DFT results

GaAlO3 (space group R-3); PBE; formation energy from the elements: -2.41 eV atom⁻¹